Simulation summary

clean Si-Co-Si trilayer-terminated CoSi2(111), surface Si atom (bonded to 3 Co and 3 Si, and to Ga of the adsorbate; level with the adsorbate-free surface's top heavy atom) beside reacted GaEt3 (split into C4H10Ga (on Co and Si) and C2H5 (on Si)), coverage 0.91 per nm² / r2SCAN+rVV10 (remark: other products may be lower) / min. Si-Co bond distance 2.25 angstrom / maximum bond distance r_max(Si–Co) 2.28 angstrom / Si-Si bond length (min) 2.60 angstrom / longest Si–Si bond length 2.62 angstrom / bond length between surface Si and adsorbate Ga 2.71 angstrom